DFT results

At the r²SCAN+rVV10 level, tetragonal Sr$_2$CaInO [#123] shows a field gradient Vzz (Sr) of -3.06 ×10²¹ V/m², a field gradient's asymmetry (Sr) of 0.02, a quadrupole coupling size (Sr) of 22.5 MHz, a highest NQR line (Sr) of 3.76 MHz, a field gradient Vzz (Ca) of -6.66 ×10²¹ V/m² and a field gradient's asymmetry (Ca) of 0.00.
According to r²SCAN, BaReO4Cl [Pmn21] has a field gradient Vzz (Ba) of 4.91 ×10²¹ V/m², a field gradient's asymmetry (Ba) of 0.65, a quadrupole coupling size (Ba) of 28.0 MHz, a highest NQR line (Ba) of 15.0 MHz, a field gradient Vzz (Re) of 15.7 ×10²¹ V/m² and a field gradient's asymmetry (Re) of 0.27.
At the r²SCAN level, V2NiPd8 [C2/m] shows a field gradient Vzz (V) of 0.89 ×10²¹ V/m², a field gradient's asymmetry (V) of 0.92, a quadrupole coupling size (V) of 1.12 MHz, a highest NQR line (V) of 0.219 MHz, a field gradient Vzz (Ni) of 4.03 ×10²¹ V/m² and a field gradient's asymmetry (Ni) of 0.08.
At the r²SCAN level, tetragonal Zr$_2$FeIn [#123] shows a field gradient Vzz (In) of -5.27 ×10²¹ V/m², a field gradient's asymmetry (In) of 0.00, a quadrupole coupling size (In) of 98.3 MHz and a highest NQR line (In) of 16.4 MHz.
According to r²SCAN+U, tetragonal Rb$_3$NpF$_8$ [#139] has a field gradient Vzz (F) of 7.08 ×10²¹ V/m² and a field gradient's asymmetry (F) of 0.21.
At the r²SCAN level, tetragonal ScPd$_9$Ag$_2$ [#123] shows a field gradient Vzz (Sc) of -0.28 ×10²¹ V/m², a field gradient's asymmetry (Sc) of 0.00, a quadrupole coupling size (Sc) of 1.49 MHz, a highest NQR line (Sc) of 0.319 MHz, a field gradient Vzz (Ag) of 0.49 ×10²¹ V/m² and a field gradient's asymmetry (Ag) of 0.00.
According to r²SCAN+rVV10, rhombohedral BaSrCuGa [#160] has a field gradient Vzz (Ba) of -5.08 ×10²¹ V/m², a field gradient's asymmetry (Ba) of 0.00, a quadrupole coupling size (Ba) of 29.0 MHz, a highest NQR line (Ba) of 14.5 MHz, a field gradient Vzz (Sr) of 1.19 ×10²¹ V/m² and a field gradient's asymmetry (Sr) of 0.00.
At the r²SCAN level, orthorhombic La$_2$CoSn$_4$ [#38] shows a field gradient Vzz (Co) of 3.01 ×10²¹ V/m², a field gradient's asymmetry (Co) of 0.57, a quadrupole coupling size (Co) of 30.5 MHz and a highest NQR line (Co) of 6.33 MHz.
According to r²SCAN, orthorhombic Eu(OH)At [#62] has a field gradient Vzz (Eu) of 16.9 ×10²¹ V/m², a field gradient's asymmetry (Eu) of 0.68, a quadrupole coupling size (Eu) of 368 MHz, a highest NQR line (Eu) of 103 MHz, a field gradient Vzz (O) of 12.6 ×10²¹ V/m² and a field gradient's asymmetry (O) of 0.00.
At the r²SCAN level, tetragonal HfMnRh$_6$ [#123] shows a field gradient Vzz (Hf) of -1.33 ×10²¹ V/m², a field gradient's asymmetry (Hf) of 0.00, a quadrupole coupling size (Hf) of 108 MHz, a highest NQR line (Hf) of 23.2 MHz, a field gradient Vzz (Mn) of 0.33 ×10²¹ V/m² and a field gradient's asymmetry (Mn) of 0.00.
At the r²SCAN level, CsC8 [P6/mmm] shows a field gradient Vzz (Cs) of -16.5 ×10²¹ V/m², a field gradient's asymmetry (Cs) of 0.00, a quadrupole coupling size (Cs) of 1.36 MHz and a highest NQR line (Cs) of 0.292 MHz.
At the r²SCAN level, trigonal KMgCoH$_6$ [#149] shows a field gradient Vzz (H) of 1.11 ×10²¹ V/m², a field gradient's asymmetry (H) of 0.45, a quadrupole coupling size (H) of 0.077 MHz and a highest NQR line (H) of 0.066 MHz.
At the r²SCAN+rVV10 level, orthorhombic Ba$_2$ZnAs$_2$ [#72] shows a field gradient Vzz (Ba) of -4.61 ×10²¹ V/m², a field gradient's asymmetry (Ba) of 0.78, a quadrupole coupling size (Ba) of 26.3 MHz, a highest NQR line (Ba) of 14.4 MHz, a field gradient Vzz (Zn) of 0.112 ×10²¹ V/m² and a field gradient's asymmetry (Zn) of 0.75.
At the r²SCAN+rVV10 level, orthorhombic CsBaAsS$_4$ [#62] shows a field gradient Vzz (Cs) of -5.91 ×10²¹ V/m², a field gradient's asymmetry (Cs) of 0.66, a quadrupole coupling size (Cs) of 0.490 MHz, a highest NQR line (Cs) of 0.100 MHz, a field gradient Vzz (Ba) of -6.75 ×10²¹ V/m² and a field gradient's asymmetry (Ba) of 0.34.
At the r²SCAN level, tetragonal Li$_2$TlPS$_4$ [#121] shows a field gradient Vzz (P) of -0.35 ×10²¹ V/m², a field gradient's asymmetry (P) of 0.00, a field gradient Vzz (S) of 18.9 ×10²¹ V/m², a field gradient's asymmetry (S) of 0.01, a quadrupole coupling size (S) of 31.7 MHz and a highest NQR line (S) of 15.9 MHz.
According to r²SCAN, monoclinic Er$_2$Al$_3$Si$_2$ [#12] has a field gradient Vzz (Si) of 1.96 ×10²¹ V/m² and a field gradient's asymmetry (Si) of 0.57.